DFT results

Pt(MeCp)Me3 adsorbed on Si(100)-(2×1), with one Cl on each dimer atom, coverage 0.85 per nm², intact by ωB97M-V//r2SCAN+rVV10 (remark: not checked against measurements) → binding energy to the surface (negative if bound) -0.59 eV
CoCp2 adsorbed on fluorinated monoclinic HfO2(-111), with 18.3 F per nm², coverage 0.76 per nm², intact by HSE06-D3//r2SCAN+rVV10 (remark: not checked against measurements; the surface is metastable, as it has a lower form; a bond of the surface opens) → binding energy to the surface (negative if bound) -0.84 eV
NH3 adsorbed on Ru(0001) precovered with 7.9 O per nm², 1.02 nm² cell by r2SCAN+rVV10//rev-vdW-DF2 (remark: the same calculation in rev-vdW-DF2 missed its lab check on clean surfaces) → ΔE_ads (negative for stable adsorption) -1.60 eV, adsorption energy difference from the bare surface (positive if weaker) -0.30 eV
aniline adsorbed on α-cristobalite SiO2(101) with 2.4 OSiMe3 and 2.4 OH per nm², coverage 0.61 per nm², intact by RPA+rSE@PBEsol//r2SCAN+rVV10 (remark: not checked against measurements; distant slab atoms move, so it may depend on the cell's size; one of several forms of this termination) → binding energy to the surface (negative if bound) -0.82 eV
SiH4 adsorbed on chlorinated α-Al2O3(0001), with 5.1 terminal Cl and 5.1 bridging OH per nm², coverage 0.73 per nm², intact by HSE06-D3//r2SCAN+rVV10 (remark: not checked against measurements) → binding energy to the surface (negative if bound) -0.27 eV
HCl on F-capped TiN(111), one full F layer on the next layer's N sites, coverage 1.08 per nm², intact by rev-vdW-DF2 (remark: not checked against measurements; an idealized termination) → binding energy to the surface (negative if bound) -0.12 eV
MeCHO adsorbed on amorphous Si3N4 with 4.3 NH2 and 4.3 NH per nm², coverage 0.86 per nm², intact by RPBE-D3//r2SCAN+rVV10 (remark: not checked against measurements; one small patch, and a learned potential made the glass; the surface is metastable, as it has a lower form; at best metastable, as a reacted form is lower in r2SCAN+rVV10) → binding energy to the surface (negative if bound) -0.45 eV
Mo(CH2CHCH2)Cp(CO)2 adsorbed on Mo(110) precovered with 4.6 O per nm², 1.75 nm² cell by r2SCAN+rVV10//rev-vdW-DF2 (remark: the same calculation in rev-vdW-DF2 missed its lab check on clean surfaces) → ΔE_ads (negative for stable adsorption) -5.28 eV